DFT results

monoclinic PdNi7 (P2/m), +1.5% biaxial strain in the (001) plane
functional: MACE-MPA-0 (machine-learned potential)
E(ε) − E(0): 6.365 meV/atom
average of the two in-plane principal stresses (tension taken as positive): 5.656 GPa

monoclinic InGa2AlP4 (Pm), +1.5% biaxial strain in the (010) plane
functional: DFT (PBEsol)
E(ε) − E(0): 4.951 meV/atom
average of the two in-plane principal stresses (tension taken as positive): 2.385 GPa

rhombohedral Mg2Zn3S4Se (R3m), +4.5% biaxial strain in the (0001) plane
functional: PET-MAD-S 1.6 (machine-learned potential)
E(ε) − E(0): 30.79 meV/atom
average of the two in-plane principal stresses (tension taken as positive): 4.820 GPa

rhombohedral Al2AsSb (R3m), +0.75% biaxial strain in the (0001) plane
functional: MACE-MPA-0 (machine-learned potential)
E(ε) − E(0): 1.067 meV/atom
average of the two in-plane principal stresses (tension taken as positive): 0.854 GPa

Pb2HfNbO6 (P4/mmm), +0.75% biaxial strain in the (001) plane
functional: optB88-vdW
remark: doubtful
E(ε) − E(0): 1.808 meV/atom

orthorhombic Ga2AlInAs3Sb (Pmm2), -4.5% biaxial strain in the (010) plane
functional: GFN1-xTB (tight binding)
E(ε) − E(0): 31.95 meV/atom
average of the two in-plane principal stresses (tension taken as positive): -3.869 GPa

CsCl-type CoSi (Pm-3m), +1.2% biaxial strain in the (111) plane
functional: PET-OMat-S (machine-learned potential)
E(ε) − E(0): 2.899 meV/atom
average of the two in-plane principal stresses (tension taken as positive): 3.626 GPa

SmZnSi (P4/nmm), -3% uniaxial strain along [100]
functional: SevenNet-0 (machine-learned potential)
E(ε) − E(0): 2.961 meV/atom
axial stress under uniaxial loading (tensile positive): -1.558 GPa

Li2NiTiS4 (P2/m), +2% uniaxial strain along [001]
functional: PET-OMat-S (machine-learned potential)
E(ε) − E(0): 1.304 meV/atom
axial stress under uniaxial loading (tensile positive): 1.310 GPa

Zr5CuPb3 (P63/mcm), +1% biaxial strain in the (0001) plane, other dimensions held
functional: MACE-MPA-0 (machine-learned potential)
E(ε) − E(0): 4.117 meV/atom
average of the two in-plane principal stresses (tension taken as positive): 2.895 GPa

rhombohedral BaMnO3 (R3m), +1.5% biaxial strain in the (0001) plane
functional: PET-OMat-S (machine-learned potential)
E(ε) − E(0): 4.306 meV/atom
average of the two in-plane principal stresses (tension taken as positive): 3.259 GPa

tetragonal CrAu4 (I4/m), -1% uniaxial strain along [100]
functional: MACE-MPA-0 (machine-learned potential)
E(ε) − E(0): 0.392 meV/atom
axial stress under uniaxial loading (tensile positive): -0.711 GPa

In7P5As2 (R3m), -2.4% uniaxial strain along [0001]
functional: DFT (PBEsol)
E(ε) − E(0): 4.822 meV/atom
axial stress under uniaxial loading (tensile positive): -2.418 GPa

trigonal Ag9InSnBi (P3m1), +2% biaxial strain in the (0001) plane
functional: PET-MAD-S 1.6 (machine-learned potential)
E(ε) − E(0): 3.903 meV/atom
average of the two in-plane principal stresses (tension taken as positive): 1.529 GPa

rhombohedral RuCo4Si10 (R-3m), +3% uniaxial strain along [0001]
functional: GFN1-xTB (tight binding)
E(ε) − E(0): 3.442 meV/atom
axial stress under uniaxial loading (tensile positive): 2.848 GPa

monoclinic PtCuAl2 (P2/m), +3% biaxial strain in the (001) plane
functional: EAM (force field)
remark: doubtful: it relaxed to a cell whose proportions differ from the given one's by over 8%
E(ε) − E(0): 18.46 meV/atom
average of the two in-plane principal stresses (tension taken as positive): 6.437 GPa